{"formula": "wurtzite-structure Al₀.₇₅Sc₀.₂₅N containing 2.08 at.% calcium and 2.08 at.% silicon relative to total cations", "case": "stress-free, Al₃₄Sc₁₂SiCaN₄₈ SQS supercell, one configuration", "xc": "DFT-PBEsol", "remark": "the same calculation in r2SCAN+rVV10 missed its lab check", "optical permittivity perpendicular to c": 5.24, "optical permittivity along c": 5.50}
{"formula": "Gd-doped wurtzite GaN with Gd on 8.33% of cation sites", "case": "(0001) thin film under +1% biaxial strain, one quasirandom Ga₄₄Gd₄N₄₈ supercell", "xc": "DFT (LDA)", "remark": "the same calculation in r2SCAN+rVV10 missed its lab check", "optical permittivity perpendicular to c": 6.05, "optical permittivity along c": 6.14}
{"formula": "wurtzite AlN with Er on 16.7% of the cation sites", "case": "stress-free, one quasi-random Al40Er8N48 cell", "xc": "hybrid DFT (HSE06)", "remark": "the same calculation in r2SCAN+rVV10 missed its lab check", "optical permittivity perpendicular to c": 4.55, "optical permittivity along c": 4.70}
{"formula": "wurtzite-structure GaN containing 16.7 at.% zinc and 16.7 at.% titanium relative to total cations", "case": "(0001) thin film under -2% biaxial strain, one quasirandom Ga₃₂Zn₈Ti₈N₄₈ supercell", "xc": "DFT-PBEsol", "remark": "the same calculation in r2SCAN+rVV10 missed its lab check", "optical permittivity perpendicular to c": 6.72, "optical permittivity along c": 7.07}
{"formula": "wurtzite-structure ZnO containing 16.7 at.% sodium and 16.7 at.% gallium relative to total cations", "case": "stress-free, Zn₃₂Na₈Ga₈O₄₈ SQS supercell, one configuration", "xc": "DFT (r2SCAN)", "remark": "the same calculation in r2SCAN+rVV10 missed its lab check", "optical permittivity perpendicular to c": 4.03, "optical permittivity along c": 4.11}
{"formula": "wurtzite-structure ZnO containing 4.17 at.% lithium and 4.17 at.% boron relative to total cations", "case": "stress-free, Zn₄₄Li₂B₂O₄₈ SQS supercell, one configuration", "xc": "r2SCAN+rVV10", "remark": "this method missed its lab check", "optical permittivity perpendicular to c": 4.22, "optical permittivity along c": 4.28}
{"formula": "Sc-doped wurtzite GaN with Sc on 41.7% of cation sites", "case": "(0001) thin film under 0% biaxial strain, one quasirandom Ga₂₈Sc₂₀N₄₈ supercell", "xc": "DFT-PBEsol", "remark": "the same calculation in r2SCAN+rVV10 missed its lab check", "optical permittivity perpendicular to c": 6.32, "optical permittivity along c": 6.56}
{"formula": "Gd-doped wurtzite Al₀.₈₃Sc₀.₁₇N with Gd on 12.5% of cation sites", "case": "stress-free, Al₃₄Sc₈Gd₆N₄₈ SQS supercell, one configuration", "xc": "DFT-PBEsol", "remark": "the same calculation in r2SCAN+rVV10 missed its lab check", "optical permittivity perpendicular to c": 5.51, "optical permittivity along c": 5.76}
{"formula": "wurtzite-structure GaN containing 25 at.% magnesium and 25 at.% hafnium relative to total cations", "case": "stress-free, Ga₂₄Mg₁₂Hf₁₂N₄₈ SQS supercell, one configuration", "xc": "DFT (r2SCAN)", "remark": "the same calculation in r2SCAN+rVV10 missed its lab check", "optical permittivity perpendicular to c": 5.54, "optical permittivity along c": 5.76}
{"formula": "wurtzite-type AlN with boron on 8.33% of the cation sites, segregated to every second (0001) plane", "case": "no external stress, supercell composition Al₄₄B₄N₄₈", "xc": "DFT (LDA)", "remark": "the same calculation in r2SCAN+rVV10 missed its lab check", "optical permittivity perpendicular to c": 4.53, "optical permittivity along c": 4.73}
{"formula": "In-doped wurtzite GaN with In on 33.3% of cation sites", "case": "(0001) thin film under +2% biaxial strain, one quasirandom Ga₃₂In₁₆N₄₈ supercell", "xc": "r2SCAN+rVV10", "remark": "this method missed its lab check", "optical permittivity perpendicular to c": 6.37, "optical permittivity along c": 6.43}
{"formula": "Al-doped wurtzite Ga₀.₇₅Sc₀.₂₅N with Al on 33.3% of cation sites", "case": "stress-free, Ga₂₀Al₁₆Sc₁₂N₄₈ SQS supercell, one configuration", "xc": "hybrid DFT (HSE06)", "remark": "the same calculation in r2SCAN+rVV10 missed its lab check", "optical permittivity perpendicular to c": 4.98, "optical permittivity along c": 5.15}